DFT results

[optB88-vdW] Sc3Ir2Cu (space group P4/mmm), neutral Sc-on-Ir antisite, 24-atom cell, from the pure elements (remark: doubtful: it includes the strain energy of another functional's geometry): energy of formation = 3.1 eV
[LDA] PtCu₆Zn (space group P4/mmm), neutral Cu vacancy defect (site 1 of 2), 32-atom cell, from the pure elements (remark: doubtful: it includes the strain energy of another functional's geometry): energy of formation = 1.8 eV